Simulation summary

monoclinic CaAl₄O₇(111̄) covered by monoclinic Bi₂Se₃O₁₀(110) by r²SCAN+rVV10 => work of separation 0.94 J/m², interface dipole -1.23 eV
MnRhP2 [Pmc21] by r²SCAN with spin–orbit coupling => orbital moments (spins along a, Mn) 0.023 μB, orbital moments (spins along b, Mn) 0.021 μB